First-principles data

We ran r²SCAN on Y4Pd3Ge in Pmm2 and found that its yttrium 4d density of states at the Fermi energy per eV per yttrium atom is 0.85, its palladium 4d density of states at the Fermi energy per eV per palladium atom is 0.10, its germanium 4s density of states at the Fermi energy per eV per germanium atom is 0.029 and its germanium 4p density of states at the Fermi energy per eV per germanium atom is 0.46.

When LaNi3Cu2 in P6/mmm, no. 191 is calculated with r²SCAN, the lanthanum 5d density of states at the Fermi energy per eV per lanthanum atom is 0.42, the lanthanum 4f density of states at the Fermi energy per eV per lanthanum atom is 0.039, the nickel 3d density of states at the Fermi energy per eV per nickel atom is 0.66 and the copper 3d density of states at the Fermi energy per eV per copper atom is 0.086.

When Y3Ni2PdAl3 in P-62m, no. 189 is calculated with r²SCAN, the yttrium 4d density of states at the Fermi energy per eV per yttrium atom is 0.90, the nickel 3d density of states at the Fermi energy per eV per nickel atom is 0.50, the palladium 4d density of states at the Fermi energy per eV per palladium atom is 0.20 and the aluminum 3p density of states at the Fermi energy per eV per aluminum atom is 0.71.

We ran r²SCAN on ThPu2N4 in Cmcm, no. 63 and found that its thorium 6d density of states at the Fermi energy per eV per thorium atom is 0.021, its thorium 5f density of states at the Fermi energy per eV per thorium atom is 0.018, its plutonium 6d density of states at the Fermi energy per eV per plutonium atom is 0.025, its plutonium 5f density of states at the Fermi energy per eV per plutonium atom is 0.31 and its nitrogen 2p density of states at the Fermi energy per eV per nitrogen atom is 0.041.

We ran r²SCAN on NdCu2Ge2 in I4/mmm, no. 139 and found that its neodymium 5d density of states at the Fermi energy per eV per neodymium atom is 0.40, its copper 3d density of states at the Fermi energy per eV per copper atom is 0.090, its germanium 4s density of states at the Fermi energy per eV per germanium atom is 0.020 and its germanium 4p density of states at the Fermi energy per eV per germanium atom is 0.25.

When V2WRu3 in P4/mmm, no. 123 is calculated with r²SCAN, the vanadium 3d density of states at the Fermi energy per eV per vanadium atom is 1.25, the tungsten 5d density of states at the Fermi energy per eV per tungsten atom is 0.47 and the ruthenium 4d density of states at the Fermi energy per eV per ruthenium atom is 0.56.

We ran r²SCAN on TiFeGe in I4/mmm, no. 139 and found that its titanium 3d density of states at the Fermi energy per eV per titanium atom is 0.85, its iron 3d density of states at the Fermi energy per eV per iron atom is 0.55, its germanium 4s density of states at the Fermi energy per eV per germanium atom is 0.010 and its germanium 4p density of states at the Fermi energy per eV per germanium atom is 0.12.

We ran r²SCAN on V2NiPd in P4/mmm and found that its vanadium 3d density of states at the Fermi energy per eV per vanadium atom is 1.12, its nickel 3d density of states at the Fermi energy per eV per nickel atom is 0.87 and its palladium 4d density of states at the Fermi energy per eV per palladium atom is 0.34.